DFT results

La2Rh2Cu in C2/c, no. 15
functional: r2SCAN
interband ε2 (0.5 eV): 48
interband ε2 (0.75 eV): 35
interband ε2 (1 eV): 31
interband ε2 (1.25 eV): 30
interband ε2 (1.5 eV): 27
interband ε2 (2 eV): 21

LiMgPd2In2 in P-3m1, no. 164
functional: r2SCAN
width of hyperbolic range: 0.00 eV
mean interband ε2 from 800 to 2500 nm: 27

MgHf2Ga2 in P4/mbm, no. 127
functional: r2SCAN
mean Bader basin volume (Mg): 6.2 Å³
mean Bader basin volume (Hf): 18.4 Å³
mean Bader basin volume (Ga): 25.1 Å³

C14H18O12S2Zn in P-1, no. 2
functional: r2SCAN+rVV10
bulk modulus: 28 GPa